{"compound": "4H-carborundum", "system": "cobalt substitutional on silicon, 4H polytype, charge 0, spin 1/2, on the hexagonal site of Si, about Cs symmetry, nucleus: Co with 4 C at 1.92 to 1.96 Å, part of the defect and with the most spin", "method": "HSE06 hybrid DFT", "remark": "not checked against measurements; may be spin-contaminated", "⁵⁹Co nuclear quadrupole coupling constant [MHz]": -101, "EFG asymmetry (Vxx − Vyy)/Vzz": 0.05}
{"compound": "InGaZnO4 (indium gallium zinc oxide)", "space_group": "P2/m", "system": "cobalt substitutional on gallium, Ga and Zn ordered in rows, charge 0, spin 2, about Cs symmetry, nucleus: Co with 5 O at 1.87 to 2.16 Å, part of the defect and with the most spin", "method": "DD-PBE0 on HSE06 geometries", "remark": "not checked against measurements", "⁵⁹Co nuclear quadrupole coupling constant [MHz]": 181}